Computed values

| Compound | Space group | System | Theory | Remark | Result |
|---|---|---|---|---|---|
| Bi2Te | P-3m1 | Sb_Bi (site 2 of 3), 1 out of 24 | HSE06+D3(BJ) | doubtful: it includes the strain energy of another functional's geometry | substitution energy E_sub 0.35 eV |
| Sc2Ge | P4/nmm | (001) face, 22.3 Å thick | DFT-PBEsol | - | surface energy 1.03 J/m2 |
| FeRuAl6 | Pmn21 | - | hybrid DFT (HSE06) | - | median photon energy hν for optical transitions 3.595 eV; E_mix (ref. FeAl3 and RuAl3, both P42/mnm) 4.259 meV/atom |
| SrPt2ZnGe | I-4m2 | (100) face, 4.3 Å thick | hybrid DFT (HSE06) | - | calculated band-gap energy 0.00 eV |
| FeAl6Si2 | P-62m | (10-10) face, 11.5 Å thick | DFT (LDA) | - | vacuum work function 4.05 eV |
| ordered Al2CS0.5Se0.5 | I-4 | Sb_Se, 1 out of 8 | hybrid DFT (HSE06) | - | calculated largest eigenvalue gap in the neighborhood of the Fermi level 0.879 eV; calculated highest occupied to lowest unoccupied eigenvalue gap 0.614 eV; net spin magnetic moment per cell 1 Bohr magnetons; largest on-site spin moment 0.265 Bohr magnetons |
| RuFeSi | Cmcm | (100) face, 7.6 Å thick | hybrid DFT (HSE06) | - | calculated band-gap energy 0.00 eV |
| Sc4IrCuAuIn | P2/m | - | DFT-PBEsol | - | density of states within about 0.4 eV of the Fermi energy 0.645 states/eV per atom; max. Γ phonon freq. (computed cell) 264.4 cm⁻¹; E_mix (ref. Sc4IrCu2In and Sc4IrAu2In, both R-3m) 0.996 meV/atom |
| YbRu2Ge2 | I4/mmm | (100) surface, 10.5 Å film | hybrid DFT (HSE06) | - | vacuum work function 4.34 eV |
| HfWO4 | I41md | (100) face, 10.2 Å thick | DFT-PBEsol | - | surface energy 1.10 J/m2 |
| FeSeS | P21/c | (010) face, 5.5 Å thick | HISS | doubtful: the k-points may have missed a band edge, or a crossing of bands | VBM depth below vacuum 6.20 eV |
| HgZn5Te6 | R3 | As_Te (site 2 of 4), 1 out of 12 | PBEsol+D3 | - | substitution energy E_sub 1.01 eV |